{"compound": "YAG (Al5Y3O12)", "system": "vanadium dopant on an aluminum site, on the 16a site with 6 O neighbours at a mean 1.92 Å", "method": "DFT-r2SCAN", "vanadium Bader net charge at a total defect charge of +2 [e]": 2.44, "vanadium Bader net charge at a total defect charge of +1 [e]": 2.25, "vanadium Bader net charge at a total defect charge of 0 [e]": 1.95, "vanadium Bader net charge at a total defect charge of -1 [e]": 1.51}
{"compound": "BiSbTe3", "space_group": "P2/m", "system": "vanadium (V, which isn't a vacancy) on Bi's site, an ordered alloy", "method": "r2SCAN+rVV10", "vanadium Bader net charge at a total defect charge of 0 [e]": 1.17, "vanadium Bader net charge at a total defect charge of -1 [e]": 1.07}
{"compound": "stibnite (Sb2S3)", "system": "vanadium dopant on an antimony site, on the 4c site with 5 S neighbours at a mean 2.70 Å", "method": "r2SCAN+rVV10", "vanadium Bader net charge at a total defect charge of +2 [e]": 1.63, "vanadium Bader net charge at a total defect charge of +1 [e]": 1.57, "vanadium Bader net charge at a total defect charge of 0 [e]": 1.51, "vanadium Bader net charge at a total defect charge of -1 [e]": 1.31, "vanadium Bader net charge at a total defect charge of -3 [e]": 1.32, "vanadium Bader net charge at a total defect charge of -4 [e]": 1.50}